Formula  Case  Functional  Remark  z coordinate relative to the sheet's mid-plane [Å]
single Mo atom on freestanding 1H-TaS2 monolayer with one S vacancy in the top S layer  as adsorbed, bottom-side approach  rev-vdW-DF2  the same calculation in r2SCAN+rVV10 missed its lab check  -2.03
Sb adatom on a free-standing 1T-ZrS2 monolayer containing a single top-layer S vacancy  as adsorbed, bottom-side approach  r2SCAN+rVV10  this method missed its lab check  -3.01
single Ni atom on freestanding 1H-MoS2 monolayer with one S vacancy in the top S layer  as adsorbed, bottom-side approach  r2SCAN+rVV10  this method missed its lab check  -2.50
single Ni atom on freestanding 1H-MoSe2 monolayer with one Se vacancy in the top Se layer  as adsorbed, bottom-side approach  r2SCAN+rVV10  this method missed its lab check  -2.57